First-principles data

Compound	Space group	System	Method	Remark	Surface energy γ [J/m²]
Au2GeBi2	P-1	(010) surface plane, 12.0 Å film	vdW-DF3-opt1	doubtful: it includes the strain energy of another functional's geometry	0.7
orthorhombic BaCu2Se2	-	(010) surface plane, 8.3 Å film	PET-OMat-S (machine-learned potential)	-	0.5
TiGeO4	C2/m	(110) surface plane, 10.5 Å film	PBEsol+U	doubtful: it includes the strain energy of another functional's geometry	0.8
V4AuSiC2	P-6m2	(11-20) surface, 4.4 Å film	HSE06	doubtful: it includes the strain energy of another functional's geometry	2.5
Mn2Rh3Ge	P-3m1	(11-20) surface, 6.4 Å film	MACE-MPA-0 (machine-learned potential)	-	1.7
CaCoF4	I4_1/a	(001) surface plane, 8.2 Å film	r2SCAN+rVV10	-	0.8
NaH3ZnO3	P4_2bc	(110) surface plane, 7.6 Å film	PET-OMAD-S (machine-learned potential)	-	0.7
CdZn2STe2	I-4m2	(100) surface, 6.3 Å film	HSE06	-	0.3